Within DFT-HSE06, MgGeSb2 (I-42d) is found to have an electron effective mass of 0.07 m_e.
SiGeS4 (P21) was studied in r2SCAN+D3(BJ), where its electron effective mass equals 0.97 m_e.
Within DFT-r2SCAN, TaCd$_{2}$N$_{3}$ (No. 36) is found to have an electron effective mass of 0.55 m_e.
GeSeS (No. 7) (1/1 superlattice) was studied in r2SCAN-L, where its electron effective mass equals 0.82 m_e.
Within DFT-r2SCAN, ordered Sc$_{0.5}$In$_{0.5}$N (No. 113) (2/2 superlattice) is found to have an electron effective mass of 0.39 m_e.
KCsCAs$_{2}$ (No. 12) (2/2 superlattice) was studied in DFT (LDA) (remark: doubtful), where its electron effective mass equals 1.23 m_e.
Within r2SCAN+rVV10, Ge₂SSeSn₂Te₂ (No. 6) is found to have an electron effective mass of 0.29 m_e.
ordered Si$_{0.5}$Ge$_{0.5}$O$_{2}$ (No. 82) (3/3 superlattice) was studied in DFT-PBEsol, where its electron effective mass equals 0.69 m_e.